Simulation summary

## Hf4SnC3 (space group P6_3/mmc)
DFT (r2SCAN) results
surface energy of the most stable facet and termination in the C-rich limit: 0.99 J m-2
electron work function for the energetically most favorable surface orientation and termination in the carbon-rich limit: 5.16 eV

## V4AlGeC2 (space group P-6m2), rich: C
DFT-PBEsol results
surface energy of the most stable facet and termination in the C-rich limit: 1.35 J m-2
electron work function for the energetically most favorable surface orientation and termination in the carbon-rich limit: 5.38 eV